DFT results

| Formula | Symmetry | Case | Theory | Remark | Result |
|---|---|---|---|---|---|
| orthorhombic CoNiGeSi | Pmm2, #25 | +2.4% uniaxial strain along [001], other dimensions held | PBE | doubtful: it relaxed to a cell whose proportions differ from the given one's by over 8% | near-Fermi-level density of states (DOS, window half-width ≈ 0.2 eV) 0.584 states/eV per atom; average Fermi velocity 2.890 10⁵ m/s; energy difference ΔE with respect to the unstrained lattice 7.075 meV atom⁻¹; uniaxial stress (tension positive) 7.244 GPa |
| tetragonal BaSrTa₂O₆ | P4/mmm, #123 | - | LAK | - | near-Fermi-level density of states (DOS, window half-width ≈ 0.2 eV) 0.255 states/eV per atom |